DFT results

NbZr₂TiN₂ [Amm2], lattice parameters set to HfZr₂TiN₂ values / MS0 / average DOS within approximately ±0.2 eV of the Fermi level: 0.448 states/eV per atom
Pt₄Zn₃Al [I4/mmm] / PBEsol / average DOS within approximately ±0.2 eV of the Fermi level: 0.213 states/eV per atom / VRH shear modulus G: 80.57 GPa / isotropic Young's modulus in the Voigt–Reuss–Hill (VRH) scheme: 213.6 GPa / single-crystal elastic constant C11: 295.5 GPa / single-crystal elastic constant C12: 165.2 GPa / single-crystal elastic constant C13: 163.8 GPa
CaOs2As2 [I4/mmm] / r2SCAN / average DOS within approximately ±0.2 eV of the Fermi level: 0.290 states/eV per atom / Drude plasma energy ħω_p averaged over directions: 3.599 eV / ab-plane unscreened plasma frequency: 3.161 eV / intraband plasma energy for polarisation parallel to the c axis: 4.345 eV / ⟨ρλ⟩ (orientational average): 21.83 10⁻¹⁶ Ω m² / ρλ perpendicular to the c-axis: 28.42 10⁻¹⁶ Ω m²
V₄CuGa [Cmmm] / r2SCAN / average DOS within approximately ±0.2 eV of the Fermi level: 1.283 states/eV per atom / Drude plasma energy ħω_p averaged over directions: 3.689 eV / ⟨ρλ⟩ (orientational average): 9.011 10⁻¹⁶ Ω m²
La₃Ag [P4/mmm] / PBEsol / average DOS within approximately ±0.2 eV of the Fermi level: 1.281 states/eV per atom / avg. Fermi velocity vF: 3.250 10⁵ m/s / VRH shear modulus G: 17.87 GPa / isotropic Young's modulus in the Voigt–Reuss–Hill (VRH) scheme: 45.66 GPa / single-crystal elastic constant C11: 56.02 GPa / single-crystal elastic constant C12: 20.54 GPa
RuCu₃ [Pmmm] / HSE06 / average DOS within approximately ±0.2 eV of the Fermi level: 0.433 states/eV per atom / avg. Fermi velocity vF: 5.933 10⁵ m/s
In₂GaNSb₂ [P3m1], (112̄0) plane strained biaxially by -1.5% / HSEsol / average DOS within approximately ±0.2 eV of the Fermi level: 0.122 states/eV per atom
RuCoNiAl₃ [P4mm], +2% equibiaxial strain in (110), other strain components zero / rMS-RPBEl / average DOS within approximately ±0.2 eV of the Fermi level: 0.363 states/eV per atom / energy relative to the unstrained structure: 12.84 meV atom⁻¹ / half-trace of the in-plane stress tensor (compression negative): 8.185 GPa